First-principles data

rhombohedral LaAlO3, Al-site Bi, charge state 0
functional: r²SCAN
remark: such values missed their lab check, which had only other elements
initial-state La 3d core-level binding energy shift relative to the pristine crystal for an atom 3.3 Å from the defect center: 0.15 eV
average initial-state La 3d core-level shift (CLS, binding-energy scale) from pristine bulk for 3 atoms in the shell 3.4 Å from the defect center, lower in value of the shell's 2 environments: -0.19 eV
mean La 3d BE shift vs. defect-free bulk in the initial-state approximation (3 atoms 3.4 Å from the defect centre, higher-valued of 2 groups at this distance): -0.09 eV
initial-state La 3d core-level binding energy shift relative to the pristine crystal for an atom 3.5 Å from the defect center: 0.03 eV
initial-state Al 2p core-level shift (CLS) in binding energy vs. pristine bulk, mean over 3 atoms 3.8 Å from the defect centre: -0.27 eV